{"formula": "Pd3AuSn2", "sg": "P-3m1", "case": "neutral Au vacancy, 36-atom cell", "xc": "revPBE", "density of states within about 0.4 eV of the Fermi level [states/eV per atom]": 0.355}
{"formula": "Si2CGe", "sg": "P-4m2", "case": "P substituting for Ge, 1 in 8", "xc": "GGA-PBE", "density of states within about 0.4 eV of the Fermi level [states/eV per atom]": 0.139}